Simulation summary

Q: What does r2SCAN with half a core hole give for an O atom (neighbours Zn at 1.89 Å (which has 3 O), Ga at 1.90 Å (5 O), In at 2.12 Å (6 O)) in amorphous mixed oxide of indium, gallium and zinc in the atomic proportions 2:1:3 (pristine, quenched model 7, 1 eV broadening, energies calibrated against the measured ZnO peak) (remark: such values missed their lab check; a learned potential made the glass)?
A: The onset of the O K-edge absorption (where the cross-section reaches 0.25 Mb) is 531.75 eV, the centroid of the O K-edge absorption (over 528 to 548 eV) is 538.77 eV, the peak energy of the O K-edge absorption (1st of 5 peaks) is 533.5 eV, the peak energy of the O K-edge absorption (2nd of 5 peaks) is 536.3 eV, the peak energy of the O K-edge absorption (3rd of 5 peaks) is 538.3 eV and the peak energy of the O K-edge absorption (4th of 5 peaks) is 540.6 eV.

Task: estimate the r2SCAN with a full core hole result for an O atom (neighbours Ga at 1.92 Å (which has 4 O), In at 2.13 Å (6 O), In at 2.30 Å (6 O), In at 2.34 Å (6 O)) in amorphous In-Ga-Zn oxide (In:Ga:Zn = 4:1:1) (defect-free, quenched sample 6, 1 eV broadening, energy scale calibrated to ZnO's measured peak) (remark: such values missed their lab check; a learned potential made the glass).
Answer: onset of the O K-edge absorption (where the cross-section reaches 0.25 Mb) 532.02 eV, centroid of the O K-edge absorption (over 528 to 548 eV) 538.35 eV, peak energy of the O K-edge absorption (1st of 2 peaks) 533.9 eV and peak energy of the O K-edge absorption (2nd of 2 peaks) 537.9 eV

Q: What does r2SCAN with half a core hole give for an O atom (neighbours Ga at 1.88 Å (which has 5 O), Ga at 2.01 Å (5 O), Ga at 2.03 Å (5 O), Zn at 2.18 Å (5 O)) in amorphous mixed oxide of indium, gallium and zinc in the atomic proportions 1:3:2 (pristine, quenched model 7, 1 eV broadening, energies calibrated against the measured ZnO peak) (remark: such values missed their lab check; a learned potential made the glass)?
A: The onset of the O K-edge absorption (where the cross-section reaches 0.25 Mb) is 532.85 eV, the centroid of the O K-edge absorption (over 528 to 548 eV) is 539.44 eV, the peak energy of the O K-edge absorption (1st of 2 peaks) is 534.7 eV and the peak energy of the O K-edge absorption (2nd of 2 peaks) is 541.6 eV.

Task: estimate the r2SCAN with half a core hole result for an O atom (neighbours Zn at 1.91 Å (which has 4 O), Zn at 1.94 Å (4 O), Zn at 1.96 Å (4 O), Ga at 2.05 Å (4 O)) in amorphous Ga-Zn oxide (Ga:Zn = 1:2) (defect-free, quenched sample 7, 1 eV broadening, energy scale calibrated to ZnO's measured peak) (remark: such values missed their lab check; a learned potential made the glass).
Answer: onset of the O K-edge absorption (where the cross-section reaches 0.25 Mb) 532.62 eV, centroid of the O K-edge absorption (over 528 to 548 eV) 538.99 eV, peak energy of the O K-edge absorption (1st of 3 peaks) 535.1 eV, peak energy of the O K-edge absorption (2nd of 3 peaks) 537.3 eV and peak energy of the O K-edge absorption (3rd of 3 peaks) 542.8 eV

Q: What does LAK with a full core hole on r2SCAN geometries give for an O atom (neighbours Ga at 1.83 Å (which has 4 O), Ga at 1.89 Å (4 O), In at 2.20 Å (6 O)) in amorphous InGaZnO4 with a low mass density of 5.53 g cm⁻³ (pristine, quenched model 5, 1 eV broadening, energies calibrated against the measured ZnO peak) (remark: such values missed their lab check; a learned potential made the glass)?
A: The onset of the O K-edge absorption (where the cross-section reaches 0.25 Mb) is 532.45 eV, the centroid of the O K-edge absorption (over 528 to 548 eV) is 538.36 eV and the peak energy of the O K-edge absorption (the only peak) is 534.2 eV.

Task: estimate the r2SCAN with half a core hole result for an O atom (neighbours Zn at 2.05 Å (which has 4 O), Zn at 2.07 Å (4 O), Zn at 2.07 Å (5 O), In at 2.16 Å (5 O)) in amorphous In-Zn oxide (In:Zn = 1:2) (defect-free, quenched sample 6, 1 eV broadening, energy scale calibrated to ZnO's measured peak) (remark: such values missed their lab check; a learned potential made the glass).
Answer: onset of the O K-edge absorption (where the cross-section reaches 0.25 Mb) 531.23 eV, centroid of the O K-edge absorption (over 528 to 548 eV) 538.64 eV, peak energy of the O K-edge absorption (1st of 4 peaks) 534.5 eV, peak energy of the O K-edge absorption (2nd of 4 peaks) 536.8 eV, peak energy of the O K-edge absorption (3rd of 4 peaks) 543.4 eV and peak energy of the O K-edge absorption (4th of 4 peaks) 547.4 eV

Q: What does r2SCAN with half a core hole give for an O atom (neighbours Zn at 1.93 Å (which has 4 O), Zn at 2.02 Å (4 O), Zn at 2.06 Å (4 O), In at 2.14 Å (5 O)) in amorphous In-Zn oxide (In:Zn = 2:1) (defect-free, quenched sample 8, 1 eV broadening, energy scale calibrated to ZnO's measured peak) (remark: such values missed their lab check; a learned potential made the glass)?
A: The onset of the O K-edge absorption (where the cross-section reaches 0.25 Mb) is 532.07 eV, the centroid of the O K-edge absorption (over 528 to 548 eV) is 538.60 eV, the peak energy of the O K-edge absorption (1st of 3 peaks) is 535.2 eV, the peak energy of the O K-edge absorption (2nd of 3 peaks) is 537.0 eV and the peak energy of the O K-edge absorption (3rd of 3 peaks) is 545.1 eV.